DFT results

We ran DFT-r2SCAN on tetragonal Mg2TiAl5 in I4/mmm, No. 139 and found that its g(EF) is 0.37 per eV per atom.
When NbPd2Pt4 in C2/m is calculated with DFT-r2SCAN, the g(EF) is 0.77 per eV per atom.
When monoclinic Mg2Ni2Al in C2/c, No. 15 is calculated with DFT-r2SCAN, the g(EF) is 0.33 per eV per atom.
We ran DFT-r2SCAN on Ta4Nb3Ru in P4/mmm and found that its g(EF) is 0.93 per eV per atom.
When orthorhombic Sr3PtAg in Cmmm, No. 65 is calculated with DFT-r2SCAN, the g(EF) is 0.28 per eV per atom.
When CeTe in Pm-3m is calculated with r2SCAN+rVV10, the g(EF) is 0.70 per eV per atom.
We ran DFT-r2SCAN on rhombohedral ordered Mg0.5Zn4.5Ag in R-3m, No. 166 and found that its g(EF) is 0.18 per eV per atom.
We ran DFT-r2SCAN on tetragonal NiPd2Al3 in P4/mmm, No. 123 and found that its g(EF) is 0.33 per eV per atom.
When ZrAl3-type Pd3In in I4/mmm, No. 139 is calculated with DFT-r2SCAN, the g(EF) is 0.19 per eV per atom.
We ran DFT-r2SCAN on tetragonal ScCu8 in I4/mmm, No. 139 and found that its g(EF) is 0.36 per eV per atom.
We ran DFT-r2SCAN on orthorhombic LaYPdGa in Amm2, No. 38 and found that its g(EF) is 0.67 per eV per atom.
When orthorhombic LaIrZn2Al in Imm2, No. 44 is calculated with DFT-r2SCAN, the g(EF) is 0.51 per eV per atom.
We ran DFT-r2SCAN on tetragonal La2Ir4AlSn3 in P-4m2, No. 115 and found that its g(EF) is 0.67 per eV per atom.
When triclinic Ni2Rh3Ir2 in P-1, No. 2 is calculated with DFT-r2SCAN, the g(EF) is 1.29 per eV per atom.
When monoclinic CeGd3S4 in C2/m, No. 12 is calculated with DFT-r2SCAN, the g(EF) is 0.52 per eV per atom.
When orthorhombic Mg8PdPt2 in Immm, No. 71 is calculated with DFT-r2SCAN, the g(EF) is 0.30 per eV per atom.
We ran DFT-r2SCAN on orthorhombic Mg3In3Sn2 in Pmmm, No. 47 and found that its g(EF) is 0.40 per eV per atom.
When hexagonal Hf6NiSn2 in P-62m, No. 189 is calculated with DFT-r2SCAN, the g(EF) is 0.63 per eV per atom.
When monoclinic Mn2AuBr8 in C2/m, No. 12 is calculated with r2SCAN+U+rVV10, the g(EF) is 0.23 per eV per atom.
We ran DFT-r2SCAN on orthorhombic FeInUS3 in Cmcm, No. 63 and found that its g(EF) is 0.43 per eV per atom.
We ran DFT-r2SCAN on Y2InGa in P4/mmm and found that its g(EF) is 0.49 per eV per atom.
We ran DFT-r2SCAN on tetragonal Ca2Rh4InGe3 in P-4m2, No. 115 and found that its g(EF) is 0.42 per eV per atom.
When orthorhombic Ce2S3F in Ibam, No. 72 is calculated with DFT-r2SCAN, the g(EF) is 1.65 per eV per atom.
We ran DFT-r2SCAN on Pd2Be in I4/mmm and found that its g(EF) is 0.30 per eV per atom.
When tetragonal NdAg2Si2 in I4/mmm, No. 139 is calculated with DFT-r2SCAN, the g(EF) is 0.21 per eV per atom.
When tetragonal CaHfTiIr2 in I-4m2, No. 119 is calculated with DFT-r2SCAN, the g(EF) is 0.74 per eV per atom.
We ran DFT-r2SCAN on monoclinic La3Rh4Al7 in C2/m, No. 12 and found that its g(EF) is 0.51 per eV per atom.
When tetragonal Ca4In3Ge in P4/mmm, No. 123 is calculated with DFT-r2SCAN, the g(EF) is 0.43 per eV per atom.
When TaVRh in Amm2 is calculated with DFT-r2SCAN, the g(EF) is 0.98 per eV per atom.
We ran DFT-r2SCAN on monoclinic Pd2Ag3Au4 in C2/m, No. 12 and found that its g(EF) is 0.26 per eV per atom.
When tetragonal Pt2Sn in I4/mmm, No. 139 is calculated with DFT-r2SCAN, the g(EF) is 0.33 per eV per atom.
We ran DFT-r2SCAN on tetragonal LaAl4 in I4/mmm, No. 139 and found that its g(EF) is 0.50 per eV per atom.